DFT results

Q: What does OFR2 give for Sc5Ni (P63/mmc)?
A: The density of states N(E) averaged over approximately EF ± 0.4 eV is 1.640 states/eV per atom.

Q: What does mBEEF give for Pd₂AuCoSn₄ (P3̄m1)?
A: The ΔEf is -0.4 eV/atom.

Task: estimate the OFR2 result for MnAu4In3 (I4/mmm).
Answer: net magnetic moment μ 0.5 μB per atom

Task: estimate the DFT-HSE06 result for V₄Pd (Fmmm) (12 GPa).
Answer: volume per atom 13 A^3/atom